Computed values

At the rev-vdW-DF2 level, interstitial Si in the subsurface of Al-terminated Al3Ta(110) (1.4 silicon atoms per nm², in the most stable of the sites lying 2.15 to 5 Å under the surface) (remark: metastable, as a structure with a displaced host atom lies over 1 eV lower) shows a Si vibrational frequency (lowest of three modes, frozen lattice) of 339 cm⁻¹, a Si local vibrational mode (LVM) frequency, middle of three, host frozen of 360 cm⁻¹ and a highest of three vibrational eigenfrequencies with only the Si atom free to move of 391 cm⁻¹.